Simulation summary

r²SCAN gives LaPd5InP2 (P4/mmm) a (ρλ)_max (worst transport axis) of 15.1 ×10⁻¹⁶ Ω m².

r²SCAN gives rhodium vanadate (Cmmm) a (ρλ)_max (worst transport axis) of 21.9 ×10⁻¹⁶ Ω m² and a spin polarisation of the current of 58 %.

r²SCAN predicts that LaY2SnC (P4/mmm) has a (ρλ)_max (worst transport axis) of 26.4 ×10⁻¹⁶ Ω m².

r²SCAN gives TaNb14Sn (P4/mmm) a (ρλ)_max (worst transport axis) of 7.93 ×10⁻¹⁶ Ω m².